First-principles data

According to rev-vdW-DF2, an ordered monolayer of the thiol C6H5F9S (R-SH → RS* + ½ H2, R = 1H,1H,2H,2H-perfluorohexyl) on unmodified copper (111) (3.04 molecules per nm², 1 per cell) (remark: this kind of calculation missed its lab check; without the metal adatoms that real thiolates bind; such tilts were far too large) has a θ_tilt of the chains (vs surface normal) of 50 deg.